## cubic Laves phase UAl2, (110) surface, Al termination above UAl
r²SCAN results
vacuum work function: 4.24 eV

## BaMg4Sn2 [P42/mnm], (110) surface, Ba2Sn2 termination above 2 Mg
r²SCAN results
vacuum work function: 2.71 eV

## SrCr2As2 [I4/mmm], (103) surface, Cr termination above As
r²SCAN results
vacuum work function: 3.78 eV

## Co5Si [Pmmn], (102) surface, Co5Si termination above Co5Si
r²SCAN results
vacuum work function: 4.96 eV

## PdRhO2 delafossite, (10-11) surface, half a plane of Pd termination above O
r²SCAN results
vacuum work function: 5.63 eV

## La3CS2 [Fddd], (001) surface, La2S2 termination above S
r²SCAN results
vacuum work function: 2.27 eV

## Y5Cu3 [P4/mmm], (101) surface, half a plane of Cu termination above Cu and Y
r²SCAN results
vacuum work function: 3.50 eV

## B2 ScIr [Pm-3m], (100) surface, ending in half a plane of Sc over Ir
r²SCAN results
vacuum work function: 2.48 eV

## rock-salt YP [Fm-3m], (111) surface, ending in half a plane of P over Y
r²SCAN results
vacuum work function: 5.38 eV

## Ba3Al2SnSi [Imm2], (101) surface, Al termination above Al and Ba
r²SCAN results
vacuum work function: 3.30 eV

## Ca2SnGe2 [P4/mbm], (110) surface, Ca termination above 2 Sn
r²SCAN results
vacuum work function: 2.73 eV

## Ca2MnPt3 [R-3m], (0001) surface, ending in Ca over 3 Pt
r²SCAN results
vacuum work function: 2.14 eV

## LaNiSb [P63/mmc], (0001) surface, La termination above NiSb
r²SCAN results
vacuum work function: 2.86 eV

## Tb4Fe3B6 [C2/m], (001) surface, 2 Tb termination above Fe
r²SCAN results
vacuum work function: 3.41 eV

## CaNiGe2 [Cmcm], (100) surface, ending in CaNiGe2 over CaNiGe2
r²SCAN results
vacuum work function: 3.75 eV

## YRu3Si2 [P6/mmm], (0001) surface, half a plane of YSi2 termination above 3 Ru
r²SCAN results
vacuum work function: 4.13 eV

## ordered ScTe0.5S0.5 [R3m], (01-12) surface, Sc termination above S, Sc and Te
r²SCAN results
vacuum work function: 2.67 eV

## AgCu2MnSe4 [I-42m], (101) surface, half a plane of Ag termination above Se
r²SCAN results
vacuum work function: 5.64 eV

## BaCu8P4 [I4/m], (350) surface, BaCu2 (out of BaCu4) termination above 2 P (out of Cu2P2), 2 Cu (out of Cu2P2), BaCu2 (out of BaCu4) and Cu2P2
r²SCAN results
vacuum work function: 3.15 eV

## Gd2RuB6 [Pbam], (041) surface, ending in B over 2 B
r²SCAN results
vacuum work function: 3.51 eV

## La3Pt3Bi4 [I-43d], (110) surface, LaPt termination above Bi
r2SCAN+rVV10 results
vacuum work function: 3.71 eV

## YPdAu2 [Pmmn], (001) surface, 2 Au termination above Pd
r²SCAN results
vacuum work function: 4.45 eV

## Ba2IrO4 [I41/acd], (001) surface, O termination above Ba
r²SCAN results
vacuum work function: 1.91 eV

## La2Ir3Sb4 [Pnma], (101) surface, La termination above LaSb, half a plane of Ir and Sb
r²SCAN results
vacuum work function: 3.02 eV

## AlB2-type TaB2 [P6/mmm], (0001) surface, Ta termination above 2 B
r²SCAN results
vacuum work function: 4.81 eV
measured: TaB2 (P6/mmm): work function = 4.09 eV (298 K)

## Ag4Cu3F10 [I4/mmm], (001) surface, ending in CuF2 over AgF, CuF2 and Ag
r²SCAN results
vacuum work function: 5.51 eV

## ScRh4In3 [I4/mmm], (101) surface, half a plane of Rh termination above In, Rh and Sc
r²SCAN results
vacuum work function: 4.34 eV

## NaCl-type LaTe, (111) surface, half a plane of La termination above Te
r2SCAN+rVV10 results
vacuum work function: 2.49 eV

## Hf2InC MAX phase, (10-10) surface, In (out of Hf2In) termination above 2 Hf (out of Hf2In) and 2 C
r²SCAN results
vacuum work function: 3.89 eV

## FeB4 [Pnnm], (100) surface, half a plane of Fe termination above B
r²SCAN results
vacuum work function: 5.09 eV

## LaAlGe [I41md], (001) surface, Al termination above La
r²SCAN results
vacuum work function: 4.45 eV

## MgIn [P4/mmm], (001) surface, In termination above Mg
r²SCAN results
vacuum work function: 4.34 eV